First-principles data

Formula & System & Theory & Remark & Result \\
\hline
H$_{2}$O(a) → OH(a) + H(a) on the Ru(10$\bar{1}$5) surface with a preadsorbed oxygen density of 13.3 atoms/nm² & in-plane cell area 1.35 nm² & r2SCAN+rVV10//rev-vdW-DF2 & the same calculation in rev-vdW-DF2 missed its lab check on clean surfaces' barriers; the layer rearranges into a higher form than its reference, and a lower one may exist; the barrier may be too high, as the path starts above the reactants' lowest state; the search may have missed a lower arrangement of the layer & activation energy (E$_{a}$) relative to the adsorbed reactant state 2.29 eV; E$_{TS}$ − E(separately adsorbed products) 1.12 eV \\
non-crystalline HfO$_{2}$ with 6.7 surface OH groups per square nanometer & reaction Si(nBu)(OH)3 → Si(nBu)(OH)2* + OH* (Si(nBu)(OH)3 = butyltrihydroxysilane), 10 Pa gas pressure, 1.19 nm² cell & transition-state theory on HSE06-D3(BJ)//r2SCAN+rVV10 & r2SCAN+rVV10 missed its lab check on sticking probabilities; one patch of a glass that a learned potential made; other bonds change too; with estimated vibrations & log10 of the forward rate constant from the adsorbed state (s⁻¹) at 250 °C 5.5 \\
amorphous InGaZnO4 (cooled at 270 K/ps) & O atom (bonded to 3 In and 1 Zn; 3.80 Å from the defect) at an O vacancy (charge +2; the missing O was bonded to 3 In and 1 Zn; nearest metals In at 1.8 Å, Zn at 2.2 Å, In at 2.4 Å, In at 2.6 Å and Zn at 3.3 Å) & r²SCAN & not checked against measurements; a learned potential made the glass; includes a lasting rearrangement of the glass; without the cell's charged background, about 0.2 eV higher per unit of positive charge; with the core hole its sign may differ & O 1s binding energy shift without final-state effects, relative to the O average in the defect-free film 0.43 eV; initial-state O 1s core-level binding energy shift relative to the same atom in the defect-free structure 0.14 eV \\
α-cristobalite SiO$_{2}$(101) surface with a single-silanol density of 4.9 nm⁻² & reaction O-H* + O-AlCl2* → (O)2AlCl* + HCl (later ligand exchange; following O-H* + AlCl3 → O-AlCl2* + HCl; the grafted Al is bonded to one O and one OH of the surface), A = 1.63 nm² per surface cell & r2SCAN+rVV10 & not checked against measurements & ΔE to the non-interacting products (reaction energy) 1.48 eV; reaction energy to the separated products at the best site found 1.37 eV; surface reaction energy excluding product desorption 1.26 eV; desorption energy E$_{des}$ (gaseous product) 0.22 eV \\
bare Pnma-NiSi(010) (shortest cell edge along b) & surface Ni atom (bonded to 4 Si, and to Cl and W of the adsorbate; 0.3 Å above the adsorbate-free surface's top heavy atom) beside intact adsorbed WOCl4, adsorbed at a surface density of 0.89 × 10¹⁴ per cm² & RPBE ΔSCF on r2SCAN+rVV10 geometries & its lab check passed, but had no case like this; the thin slab distorts; the surface is metastable, as it has a lower form; at best metastable, as a reacted form is lower & Ni 2p3/2 chemical shift referenced to the substrate's own Ni 2p3/2 line -0.70 eV \\
monoclinic Ga$_{2}$O$_{3}$ & Hf substitutional on Ga adjacent to interstitial H, charge 0, at a 6-fold site of Ga, Cs symmetry, local vibrational mode: the 3rd highest of 3 & HSE06 at r2SCAN's lattice & - & harmonic frequency calculated in the 80-atom host supercell with one k-point 1156 1/cm \\
substitutional Cl on the O site in amorphous Ga-Zn-O (Ga:Zn = 2:1) & at an O site with original Ga–O bond lengths of 1.84, 1.86 and 1.87 Å & HSE06 (relaxed in HSE06) & a learned potential made the glass; not checked against measurements; one site in one model & incorporation energy of ½Cl$_{2}$ into the O vacancy (initial charge 0, final charge +1, Fermi energy at the CBM, negative if exothermic) -0.62 eV; incorporation energy of ½Cl$_{2}$ into the O vacancy (initial charge +2, final charge +1, Fermi energy at the CBM, negative if exothermic) -2.49 eV \\
non-crystalline Al$_{2}$O$_{3}$ with 7.2 surface OH groups per square nanometer & reaction O-H* + MoF6 → O-MoF5* + HF at a full inhibitor layer of bis(dimethylamino)dimethylsilane (bound by SiMe2(NMe2)2 + H* → SiC4H12N* + C2H7N; 1.8 per nm²), less one molecule per cell,, 10 Pa gas pressure, 1.11 nm² cell & transition-state theory on HSE06-D3(BJ)//r2SCAN+rVV10 & not checked against measurements; one patch of a glass that a learned potential made; the slab has a lower form; with estimated vibrations & log10 of the site-normalized net reaction rate in s⁻¹ at 250 °C, with competing channels neglected 3.8; log10 of the site-normalized net reaction rate in s⁻¹ at 400 °C, with competing channels neglected 2.8; log10 of the site-normalized net reaction rate in s⁻¹ at 550 °C, with competing channels neglected 2.2 \\
Pbcn-phase HfO$_{2}$ with Al substituting 6.25% of the cations, compensated by O vacancies at 1.56% of O sites & in-plane lattice fixed to the polar phase's (111) plane at +2% biaxial strain, most stable orientation of this phase, one Hf$_{30}$Al$_{2}$O$_{63}$ special quasirandom structure & r2SCAN+rVV10 & - & cell volume per cation 35.30 Å³; (σ$_{xx}$ + σ$_{yy}$)/2 with z along the plane normal, tensile positive 2.1 GPa \\
c-Si & substitutional Sc dopant, spin-polarized, total moment 0 μB at charge state +1 and 1 μB at charge state 0, not the lowest-energy structure but a metastable one at charge state +1 & DD-r2SCAN & one charge would lose its carrier to a band & ΔQ (+1/0) 5.37 amu^½ Å; largest atomic displacement between the +1 and 0 charge states 0.59 angstrom \\
rock salt GaN with Y on 8.33% of the cation sites & stress-free, one quasi-random Ga44Y4N48 cell & LDA & not checked against measurements & a-axis lattice constant 4.251 angstrom \\